Calculations on Ca$_{2}$Pt$_{3}$Rh (R$\bar{3}$m) with PET-OMAD-S (machine-learned potential) yield an incompressibility of 141 GPa.